DFT results

## ZB GaAs, Ta interstitial, lowest-energy configuration for each charge state
r²SCAN results
elastic dipole P at charge +2, Fermi level at the valence band maximum, with Pij = P δij (positive for expansion of the host): 8.0 eV

## wurtzite GaN (#186), As–B complex (As(N)–B(Ga)), charge +1, spin 1/2, about Cs symmetry, nucleus: N with 4 Ga at 1.93 to 1.96 Å, 3.38 Å from the atom with the most spin, mean of 2 alike
HSE results
¹⁴N Fermi contact hyperfine constant: 4.18 MHz
nitrogen-14 anisotropic hyperfine parameter (A∥ − a)/2: 1.93 MHz
e²Qq/h (¹⁴N): 0.37 MHz
asymmetry parameter η: 0.32
local spin population from Voronoi analysis: 0.037 electrons
s-projected spin magnetization within the atom's PAW sphere: 0.002 electrons